DFT results

A freestanding sheet of MnAs₂F₁₂ [#2] (1 layer) was studied in hybrid DFT (HSE06), where its electron affinity (EA) equals 4.83 eV.

Within HSEsol, a (010) thin film of In₅P₄Sb (about 11 Å thick ({110} on the underlying cubic axes), with As for the outermost P) is found to have an electron affinity (EA) of 3.98 eV.